Calculated properties

Crystal & Case & Theory & Remark & Stable charge state q for E$_F$ anywhere in the Si$_{0.75}$Ge$_{0.25}$ band gap [e] \\
\hline
Si dangling bond (backed by three O) with added NH2 near the interface of SiO2 on Si0.75Ge0.25(001) strained to Si & 3.6 Å into the amorphous SiO2 from interface 2 & r2SCAN meta-GGA & one site in one model; shallow levels aren't counted; a lower structure may be missing & 0.00 \\